Simulation summary

Crystal; Symmetry; System; Functional; Volume per atom [Å^3/atom]
Cr3 Rh13; No. 38; at 8 GPa; SevenNet-l3i5 (machine-learned potential); 13.5
MgTaRuPt; F-43m; -; DFT-HSE06; 15.5